First-principles data

cubic C (Fd-3m), H_i-Mg_C pair, charge +1, spin 1, about C3v symmetry, nucleus: C with 4 C at 1.50 to 1.55 Å, 2.34 Å from the atom with the most spin, mean of 3 alike; HSE06 hybrid DFT; isotropic ¹³C hyperfine coupling constant 7.84 MHz; ¹³C anisotropic hyperfine parameter b (A∥ = a + 2b) 1.85 MHz; spin density integrated over the atom's Voronoi cell 0.025 electrons; atomic s spin population ρs (PAW sphere) 0.003 electrons; integrated p spin density inside the atomic PAW sphere 0.017 electrons
4H-SiC (P63mc), Sc_Si-Be_Si pair, 4H polytype, charge -2, spin 1/2, on the hexagonal site of Si and the quasi-cubic site of Si, about Cs symmetry, nucleus: C with 3 Si at 1.84 Å and 1 Be at 1.87 Å, 2.93 Å from the atom with the most spin, mean of 2 alike; HSE06 hybrid DFT; isotropic ¹³C hyperfine coupling constant 14.4 MHz; ¹³C anisotropic hyperfine parameter b (A∥ = a + 2b) 3.61 MHz; spin density integrated over the atom's Voronoi cell 0.033 electrons; atomic s spin population ρs (PAW sphere) 0.003 electrons; integrated p spin density inside the atomic PAW sphere 0.019 electrons